DFT results

1. a-InZnO (In:Zn = 1:1), O atom (bonded to 2 In and 1 Zn at 1.98 to 2.06 Å), defect-free quenched configuration #7: LAK on r2SCAN geometries (remark: such values missed their lab check; a learned potential made the glass) ¹⁷O quadrupolar coupling constant C_Q 5.08 MHz
2. a-GaZnO (Ga:Zn = 1:5), O atom (bonded to 1 Ga and 3 Zn at 1.93 to 2.16 Å), defect-free quenched configuration #6: r2SCAN with semicore states (remark: such values missed their lab check; a learned potential made the glass; the sign means little, as η is near 1) ¹⁷O quadrupolar coupling constant C_Q 3.99 MHz
3. non-crystalline In–Ga–Zn oxide with [In]:[Ga]:[Zn] = 3:2:1, O atom (bonded to 1 In and 2 Ga at 1.82 to 2.10 Å), defect-free quenched configuration #4: r2SCAN with semicore states (remark: such values missed their lab check; a learned potential made the glass) ¹⁷O quadrupolar coupling constant C_Q 4.82 MHz
4. amorphous In-Ga-Zn oxide (In:Ga:Zn = 2:1:3), O atom (bonded to 1 In and 3 Zn; 3.58 Å from the defect) at interstitial H (charge +1; as a hydroxyl; nearest metals Zn at 2.4 Å, Zn at 2.5 Å, Zn at 2.6 Å, Ga at 2.9 Å and Zn at 3.2 Å): HSE06 on r2SCAN geometries (remark: such values missed their lab check; a learned potential made the glass; includes a lasting rearrangement of the glass) ¹⁷O quadrupolar coupling constant C_Q -1.83 MHz
5. amorphous In-Ga oxide (In:Ga = 1:1), O atom (bonded to 1 In and 2 Ga; 3.19 Å from the defect) at an O vacancy holding two H (charge +2; as one H on metal and a hydroxyl; the missing O was bonded to 3 Ga; nearest metals Ga at 1.9 Å, Ga at 2.0 Å, Ga at 2.4 Å, In at 3.3 Å and Ga at 3.3 Å): r2SCAN (remark: such values missed their lab check; a learned potential made the glass) ¹⁷O quadrupolar coupling constant C_Q 3.81 MHz, EFG asymmetry parameter η 0.22
6. a-InGaO (In:Ga = 1:2), O atom (bonded to 1 In and 2 Ga at 1.83 to 2.12 Å), defect-free quenched configuration #5: LAK on r2SCAN geometries (remark: such values missed their lab check; a learned potential made the glass) ¹⁷O quadrupolar coupling constant C_Q 4.09 MHz
7. a-Ga2O3, O atom (bonded to 3 Ga; 2.66 Å from the defect) at an O vacancy holding one H (charge +1; as H on metal; the missing O was bonded to 3 Ga; nearest metals Ga at 1.8 Å, Ga at 2.2 Å, Ga at 2.3 Å, Ga at 3.1 Å and Ga at 3.6 Å): r2SCAN (remark: such values missed their lab check; a learned potential made the glass) ¹⁷O quadrupolar coupling constant C_Q 6.13 MHz, EFG asymmetry parameter η 0.74
8. a-InGaZnO4 (cooling rate 270 K/ps), O atom (bonded to 2 In, 1 Ga and 1 Zn; 3.04 Å from the defect) at an O vacancy with one H 4.0 Å away (charge -1; as H on metal; the missing O was bonded to 2 In and 1 Ga; the metals nearest to the vacant site are Zn at 1.7 Å, In at 2.0 Å, In at 2.5 Å, Zn at 3.0 Å and Ga at 3.5 Å): r2SCAN (remark: such values missed their lab check; a learned potential made the glass; it may ionize in a larger cell; metals trap two of the electrons, and in HSE06 such forms are almost never as stable as charge +1) ¹⁷O quadrupolar coupling constant C_Q 1.63 MHz, EFG asymmetry parameter η 0.38